orthorhombic ruthenium diboride, neutral native B interstitial (B_{i}), 24-atom cell by GGA-PBEsol => N(E) within ~0.4 eV of EF 0.277 states/eV per atom
OsO2 in P42/mnm, (001) surface, 9.6 Å film by DFT-LDA (remark: doubtful: it includes the strain energy of another functional's geometry) => surface energy 2.49 J/m²
HfMoN2 in P-6m2, (11-20) surface, 4.4 Å film by GGA-PBE => N(E) within ~0.2 eV of EF 0.669 states/eV per atom
Si2CGe(100) surface in P-4m2, 8.7 Å film by GGA-PBEsol => surface energy 0.96 J/m²
Sn3Si5 in P1 by r²SCAN => N(E) within ~0.4 eV of EF 0.131 states/eV per atom
TiHfSe4 in P-3m1, neutral Hf-site vacancy (V_{Hf}), 24-atom cell by r²SCAN+D3(BJ) => N(E) within ~0.4 eV of EF 0.442 states/eV per atom
NiCuSrAs2(100) surface in I-4m2, 8.3 Å film by DFT-LDA (remark: doubtful: it includes the strain energy of another functional's geometry) => surface energy 1.07 J/m²
Fe3VTi2 in P-3m1 by WC => net magnetic moment μ 0.09 μB/atom
Zn3SeTe2 in P3m1 by PET-OMAD-S (machine-learned potential) => Hill-averaged shear modulus GH 24.47 GPa, E_Hill 63.61 GPa, C11 91.65 GPa, C12 36.21 GPa, C13 30.81 GPa, C33 97.15 GPa
AuCoC2Se2 in Pc by GGA-PBE => formation energy from the elements 0.75 eV/atom
rock-salt sodium fluoride by r²SCAN => lattice parameter along the a axis 4.571 angstrom, crystal density 2.919 g/cm3, avg. NN distance rNN 2.286 angstrom, minimum interatomic distance 2.286 angstrom [experiment: a = 4.62 Å (298 K, x-ray diffraction), density 2.802 g/cm³ (NaCl structure)]
VTiSi4 in P2/c, neutral vanadium-site vacancy (v_{V}), 24-atom cell by r²SCAN => N(E) within ~0.4 eV of EF 0.347 states/eV per atom
Pt2CoRh in C2/m by MACE-MPA-0 (machine-learned potential) => Hill-averaged shear modulus GH 103.0 GPa, E_Hill 271.1 GPa, Hill-averaged Poisson ratio 0.317, aggregate compressional wave velocity VP 4.908 km s⁻¹, aggregate shear-wave velocity VS 2.542 km s⁻¹, θD from elastic constants 348.4 K
Mo4ZrHf in F-43m by GGA-PBE => N(E) within ~0.4 eV of EF 0.626 states/eV per atom
AlBNSb in R3m, Zn on the Al site (Zn_{Al}), 25% Zn by TPSS (remark: doubtful) => N(E) within ~0.4 eV of EF 0.111 states/eV per atom
hafnium zirconate (HfZrO4) in P21/m, (010) facet, 7.1 Å film by GGA-PBEsol => CBM depth below vacuum 2.36 eV